Computed values

1. substrate-free ZrO$_2$ film with a thickness of 6 cation layers, cut parallel to the (001) plane of the polar Pca21 crystal, c-axis polarization, per 27 Å² cell: 1 extra OH⁻ on the positive side, 1 extra H⁺ on the negative side: LDA on r2SCAN+rVV10 geometries (remark: not checked against measurements; sensitive to the arrangement of H) vacuum level of the positively polarized surface relative to the negatively polarized surface -0.01 eV
2. substrate-free Hf$_{0.5}$Zr$_{0.5}$O$_2$ film with a thickness of 6 cation layers, cut parallel to the (001) plane of the polar Pca21 crystal, each surface takes up 2 HCl per 26 Å² cell, polar direction c, Hf and Zr ordered in alternate layers, face polarities refer to the film as cut: HSE06 on r2SCAN+rVV10 geometries (remark: not checked against measurements; the film left that phase as it relaxed, and what it became depends on the search; sensitive to the arrangement of H) vacuum level of the positively polarized surface relative to the negatively polarized surface 0.00 eV
3. substrate-free HfO$_2$ film with a thickness of 3 cation layers, cut parallel to the (111) plane of the polar Pca21 crystal, c-axis polarization, 45 Å² cell, 4 H$_2$O added to each surface, 1 H⁺ relocated from the positively poled to the negatively poled surface: PBEsol on r2SCAN+rVV10 geometries (remark: not checked against measurements; some molecules are loosely bound and turn easily; sensitive to the arrangement of H) vacuum level of the positively polarized surface relative to the negatively polarized surface 0.83 eV
4. unsupported w-GaN(0001) film (P6_3mc, 10 cation layers), 2×2 supercell, 3 F⁻ adsorbed on the positive surface and as many H⁺ on the negative surface per 35 Å² cell: LDA on r2SCAN+rVV10 geometries (remark: not checked against measurements; sensitive to the arrangement of H) vacuum level of the positively polarized surface relative to the negatively polarized surface 3.79 eV